Simulation summary

We ran r2SCAN+U on FeAl3O6 in R3 (substrate: sapphire(0001)) and found that its lattice-mismatch strain for the best simple fit to an α-Al2O3(0001) substrate is 1.8 %, its misfit strain for the best symmetry-preserving match to sapphire(0001) is 1.8 %, its ε_misfit (best simple symmetry-preserving match on α-Al₂O₃(0001)) is 1.8 %, its smallest supercell area matching sapphire(0001) to within 2% is 20 Å² and its strain energy on sapphire(0001) is 9.7 meV per atom.